DFT results

We ran RPBE ΔSCF on r2SCAN+rVV10 geometries on a surface Ru atom (bonded to O and 9 Ru, and to Cl of the adsorbate; 1.1 Å below the adsorbate-free surface's top heavy atom; one of 2 alike) beside intact adsorbed TaCl5 on (2×2)-O/Ru(0001) (0.25 ML, hcp hollow) (surface coverage 0.99 nm⁻²) (remark: its lab check passed, but had no case like this) and found that its Ru 3d5/2 core-level binding energy relative to EF (calibrated against one experimental peak) is 280.13 eV and its EB(Ru 3d5/2) − EB(substrate Ru 3d5/2) is 0.13 eV.
When a surface Ru atom (bonded to 6 Al and 4 Ru, and to C of the adsorbate; 0.1 Å above the adsorbate-free surface's top heavy atom) beside intact adsorbed CO on clean RuAl(110) surface (surface coverage 1.00 nm⁻²) is calculated with PBEsol ΔSCF on r2SCAN+rVV10 geometries (remark: its lab check passed, but had no case like this; its calibration, in a metal, may not carry over), the Ru 3d5/2 core-level binding energy relative to EF (calibrated against one experimental peak) is 279.20 eV.
We ran r2SCAN ΔSCF on r2SCAN+rVV10 geometries on a Ru atom (bonded to 7 C) of intact adsorbed tricarbonyl(2,3-dimethylbutadiene)ruthenium on bare TiN(100) (coverage 0.86 per nm²) (remark: its lab check passed, but had no case like this; its calibration, in a metal, may not carry over; less sure for a transition metal in a compound) and found that its Ru 3d5/2 core-level binding energy relative to EF (calibrated against one experimental peak) is 281.42 eV.